First-principles data

rhombohedral ZnLuAsO in R3̄m, rhombohedral was studied in DFT-PBEsol, where its heat of formation equals -1.77 eV/atom.
Within HSE06+D3(BJ), triclinic PN₂F₅ in P1, triclinic is found to have a heat of formation of -2.05 eV/atom.
tetragonal Rh₂LaSiAs in I4mm, tetragonal was studied in hybrid DFT (HSE06) (remark: doubtful: it includes the strain energy of another functional's geometry), where its heat of formation equals -1.24 eV/atom.
Within BEEF-vdW, trigonal Al₃N₂As in P3m1, trigonal is found to have a heat of formation of -0.69 eV/atom.
HgCd3Te4 in I-42m was studied in DFT (LDA), where its heat of formation equals -0.31 eV/atom.
orthorhombic CuRu in Amm2, orthorhombic was studied in r²SCAN+rVV10, where its heat of formation equals 0.26 eV/atom.
LiRuF6 in P312 was studied in hybrid DFT (HSE06), where its heat of formation equals -2.21 eV/atom.
Within rev-vdW-DF2, tetragonal ZrCaSb in P4/nmm, tetragonal (remark: doubtful: it includes the strain energy of another functional's geometry) is found to have a heat of formation of -0.79 eV/atom.
Within PET-MAD-S 1.6 (machine-learned potential), trigonal InTl₇S₄ in P3m1, trigonal is found to have a heat of formation of -0.46 eV/atom.
trigonal Mo₂W₃NbC₃ in P3m1, trigonal was studied in DFT (r2SCAN), where its heat of formation equals -0.14 eV/atom.
trigonal SnAl₂Rh₂ in P3̄m1, trigonal was studied in optB86b-vdW, where its heat of formation equals -0.63 eV/atom.
cubic SnAuAg in F4̄3m, cubic was studied in GAM, where its heat of formation equals 0.05 eV/atom.
rhombohedral ZnPd₃Ca₂ in R3̄m, rhombohedral was studied in DFT-PBEsol, where its heat of formation equals -0.71 eV/atom.
Within rVV10, rhombohedral Ga₄Te₂SeS in R3m, rhombohedral is found to have a heat of formation of -0.44 eV/atom.
Within MACE-MPA-0 (machine-learned potential), cubic CuLi₃ in Fm3̄m, cubic is found to have a heat of formation of 0.00 eV/atom.
rhombohedral GaZnSbTe in R3m, rhombohedral was studied in DFT (r2SCAN), where its heat of formation equals -0.37 eV/atom.
orthorhombic MgCa₂Te₃ in Cmcm, orthorhombic was studied in DFT-PBEsol, where its heat of formation equals -1.25 eV/atom.
Within SevenNet-l3i5 (machine-learned potential), monoclinic AlKTe₂ in C2/c, monoclinic is found to have a heat of formation of -0.83 eV/atom.
ZrAu5Sb in P4/mmm was studied in DFT (r2SCAN), where its heat of formation equals -0.19 eV/atom.
Within TPSS, orthorhombic AuCa₂ in Cmce, orthorhombic (remark: doubtful: it includes the strain energy of another functional's geometry) is found to have a heat of formation of -0.42 eV/atom.
Within PET-OMat-S+D3(BJ) (machine-learned potential), rhombohedral AlInSc₆N₈ in R3m, rhombohedral is found to have a heat of formation of -1.72 eV/atom.
monoclinic In₃GaAs₃Sb in Cm, monoclinic was studied in hybrid DFT (HSE06), where its heat of formation equals -0.34 eV/atom.
MnFe3 in Pm-3m was studied in revTPSS, where its heat of formation equals 0.27 eV/atom.
Within DFT (r2SCAN), tetragonal ordered Sn₀.₅Si₀.₅S₂ in I4̄, tetragonal is found to have a heat of formation of -0.61 eV/atom.
rhombohedral AgSbF₆ in R3̄, rhombohedral was studied in DFT (r2SCAN) (remark: doubtful: it relaxed to a cell whose proportions differ from the given one's by over 8%), where its heat of formation equals -2.22 eV/atom.
hexagonal Rh₂Cr in P6₃/mmc, hexagonal was studied in SCAN+rVV10, where its heat of formation equals -0.03 eV/atom.
tetragonal CuAuPtTi in I4̄m2, tetragonal was studied in DFT (r2SCAN), where its heat of formation equals -0.52 eV/atom.
Within RPA@r²SCAN, trigonal Sn₂TiHfC₄ in P3m1, trigonal is found to have a heat of formation of 0.24 eV/atom.
tetragonal ordered Ba₀.₅Ca₀.₅Mg in P4/mmm, tetragonal was studied in DFT (r2SCAN), where its heat of formation equals -0.02 eV/atom.
Within DFT-PBEsol, cubic AgMoFr₂Br₆ in Fm3̄m, cubic is found to have a heat of formation of -1.10 eV/atom.
Within AM05, tetragonal Cu₂HfCa in P4/mmm, tetragonal is found to have a heat of formation of -0.03 eV/atom.
Within BLYP, Ga2Al2N3P in Cm (remark: doubtful: it includes the strain energy of another functional's geometry) is found to have a heat of formation of -0.61 eV/atom.